DFT results

| formula | space group | case | method | result |
|---|---|---|---|---|
| Zr4Cu | I4/mmm | on the lattice of Zr4Ag | hybrid DFT (HSE06) | electronic DOS in a window of about ±0.2 eV centered on the Fermi energy 0.863 states/eV per atom |
| intermetallic Cs$_2$SrPbBi$_2$ | P$\bar{4}$m2 | - | PBEsol+D3 | electronic DOS in a window of about ±0.2 eV centered on the Fermi energy 0.245 states/eV per atom |
| Hf$_4$CF$_3$ | Pm$\bar{3}$m | with the lattice vectors of Hf$_4$CN$_3$ | DFT (r2SCAN) | electronic DOS in a window of about ±0.2 eV centered on the Fermi energy 0.408 states/eV per atom |
| HfTiZrSn | P4mm | on the lattice of HfTiNbSn | SOGGA | electronic DOS in a window of about ±0.2 eV centered on the Fermi energy 1.194 states/eV per atom; mean carrier speed at the Fermi energy 2.625 10⁵ m/s |
| intermetallic MnSn$_4$ | Im$\bar{3}$m | - | PBEsol+SOC | electronic DOS in a window of about ±0.2 eV centered on the Fermi energy 0.540 states/eV per atom; max. atomic spin moment m$_s$ 3.051 μ_B; maximum magnitude of the site-projected orbital moment 0.046 μ_B |
| intermetallic Fe$_2$Co$_3$Ni | C2/m | - | rVV10 | electronic DOS in a window of about ±0.2 eV centered on the Fermi energy 0.932 states/eV per atom; DOS spin polarization near E$_F$ -55.23 %; max. atomic spin moment m$_s$ 2.532 μ_B |
| Hf$_2$CN | I4$_1$/amd | - | DFT-PBEsol | electronic DOS in a window of about ±0.2 eV centered on the Fermi energy 0.216 states/eV per atom |
| intermetallic Ti$_4$W | R$\bar{3}$m | - | DFT (r2SCAN) | electronic DOS in a window of about ±0.2 eV centered on the Fermi energy 1.175 states/eV per atom |
| ordered NiAl$_{0.5}$Ga$_{0.5}$ | P4/mmm | with the lattice vectors of Pd$_2$AlGa | r2SCAN+rVV10 | electronic DOS in a window of about ±0.2 eV centered on the Fermi energy 0.494 states/eV per atom; mean carrier speed at the Fermi energy 6.195 10⁵ m/s; max. atomic spin moment m$_s$ 0.000 μ_B |
| BSe | Fm$\bar{3}$m | - | hybrid DFT (HSE06) | electronic DOS in a window of about ±0.2 eV centered on the Fermi energy 0.224 states/eV per atom; mean carrier speed at the Fermi energy 16.82 10⁵ m/s |
| Ti6O | P-31m | +1% biaxial strain in the (11-20) plane | DFT-PBEsol | electronic DOS in a window of about ±0.2 eV centered on the Fermi energy 0.782 states/eV per atom; strain energy 2.284 meV/atom; mean in-plane normal stress in the tension-positive convention 2.312 GPa |
| intermetallic Cu$_2$In$_3$ | P$\bar{3}$m1 | - | BEEF-vdW | electronic DOS in a window of about ±0.2 eV centered on the Fermi energy 0.376 states/eV per atom |